Computed values

Q: What does N12 give for CaNi₄Ga₈ (C2/m, no. 12)?
A: The density of states within about 0.4 eV of the Fermi level is 0.368 states/eV per atom.

Task: estimate the optB86b-vdW result for a sheet of RhPCl₂ (P3m1, no. 156) (1L) (remark: doubtful: it includes the strain energy of another functional's geometry).
Answer: formation energy -0.82 eV/atom

Task: estimate the r2SCAN result for MgTm (Pm3̄m, no. 221).
Answer: density of states within about 0.2 eV of the Fermi level 4.049 states/eV per atom, mean Fermi velocity 0.998 10⁵ m/s, spin polarisation near the Fermi level -79.53 % and largest spin moment on one atom 1.479 μB

Task: estimate the PBEsol result for Pb₈Cd₂Te₃SSe₆ (Pm, no. 6).
Answer: hole mass (harmonic mean over directions) 0.223 m_e and energy of mixing from Pb4CdS2Se3 and Pb4CdTe2Se3 in the R3m structure 6.206 meV/atom

Q: What does optB88-vdW give for the BaAg₂Bi₂(100) surface (P4/nmm, no. 129) (film 7.4 angstroms in thickness)?
A: The work function is 4.07 eV.

Task: estimate the PBEsol result for BaEuH₂Cl₂ (Imma, no. 74) (remark: doubtful: the gap is so narrow that the bands may be inverted).
Answer: mean electron effective mass 0.75 m_e

Q: What does PBEsol give for a neutral Pt vacancy in YPt2Ge (P63/mmc) (32-atom cell)?
A: The density of states within about 0.4 eV of the Fermi level is 0.429 states/eV per atom.

Q: What does PBEsol give for YAgPb₂S₄ (P2/m, no. 10)?
A: The formation energy is -0.90 eV/atom.

Task: estimate the HSE12s result for a sheet of TaPtS₂Se₂ (Cm, no. 8) (1L).
Answer: density of states within about 0.2 eV of the Fermi level 0.573 states/eV per atom

Q: What does GAM give for a neutral tin antisite on the sulfur site (SnS) (next to 3 Pt) in Sn₄PtS₂Se₈ (P3m1, no. 156) (periodic cell with 45 atoms)?
A: The theoretical gap between filled and empty levels is 0.000 eV.

Q: What does r2SCAN give for a neutral gold self-interstitial (Auᵢ) in MgAu₆In (P6̄m2, no. 187) (24 atoms per supercell, pure elements as reference)?
A: The formation energy is 1.81 eV.

Q: What does r2SCAN give for a neutral gold antisite on the selenium site (AuSe) (next to 2 Cr and 1 Se) in CrAuSe₄ (P2/m, no. 10) (periodic cell with 24 atoms) (remark: doubtful: the moment doesn't fit the electron count, so bands are partly filled on this k-mesh)?
A: The net spin moment of the cell is 0.715 μB and the largest spin moment on one atom is 3.142 μB.

Q: What does PET-OMat-S (machine-learned potential) give for a copper atom occupying a platinum lattice site (CuPt) in Ir₃Pt (I4/mmm, no. 139) (1-in-8 replacement)?
A: The substitution energy is 0.17 eV.

Q: What does r²SCAN+D4 give for In₃AlP₃Sb (Pm, no. 6)?
A: The theoretical widest gap near the Fermi level is 0.274 eV and the theoretical gap between filled and empty levels is 0.274 eV.

Task: estimate the HSE06 result for B substituting for Si (site 1 of 2) in MoSi7C8 (I-4m2) (1 in 14).
Answer: density of states within about 0.4 eV of the Fermi level 0.068 states/eV per atom, spin polarisation near the Fermi level 99.85 %, net spin moment of the cell 3 μB and largest spin moment on one atom 0.866 μB

Q: What does LAK give for Cd₄Se₃Te (Cm, no. 8)?
A: The mean electron effective mass is 0.12 m_e.

Q: What does PET-MAD-S 1.6 (machine-learned potential) give for a gold atom occupying a mercury lattice site (AuHg) (site 1 of 2) in CdHg₃Te₄ (Amm2, no. 38) (1-in-12 replacement)?
A: The substitution energy is 0.75 eV.

Task: estimate the BEEF-vdW result for the FeAl₆Si₂(101̄0) surface (P6̄2m, no. 189) (film 17.3 angstroms in thickness).
Answer: work function 4.15 eV

Q: What does HSE06 give for a neutral gallium vacancy (VGa) (site 1 of 3) in Ga₃BN₃P (P3m1, no. 156) (periodic cell with 32 atoms) (remark: doubtful: the moment doesn't fit the electron count, so bands are partly filled on this k-mesh)?
A: The theoretical widest gap near the Fermi level is 0.427 eV, the theoretical gap between filled and empty levels is 0.000 eV, the net spin moment of the cell is 1.444 μB and the largest spin moment on one atom is 0.553 μB.

Task: estimate the r2SCAN result for neutral interstitial argon (Arᵢ) in Sr₂ZnAsBi (P2₁/m, no. 11) (periodic cell with 30 atoms).
Answer: largest shift of a host atom 0.723 Å

Q: What does rVV10 give for an iron atom occupying a molybdenum lattice site (FeMo) (site 1 of 2) in Mo₂SnS₆ (P3m1, no. 156) (1-in-8 replacement) (remark: doubtful: the moment doesn't fit the electron count, so bands are partly filled on this k-mesh)?
A: The theoretical gap between filled and empty levels is 0.000 eV.

Q: What does HSE06 give for the Pd₅Zn₂Si(100) surface (Pbam, no. 55) (film 8.1 angstroms in thickness)?
A: The density of states within about 0.2 eV of the Fermi level is 0.297 states/eV per atom.

Q: What does MS-PBEl give for the (11-20) surface of WAlN2 (P3m1) (6.0 Å film) (remark: doubtful: it includes the strain energy of another functional's geometry)?
A: The surface energy is 1.60 J/m2.

Task: estimate the HSE06 result for the CsNaPtAs₂(100) surface (Cmcm, no. 63) (film 10.2 angstroms in thickness).
Answer: mean distance to the nearest neighbour 2.742 Å, distance between the film's outermost nuclei 10.03 Å and shortest distance between two atoms 2.417 Å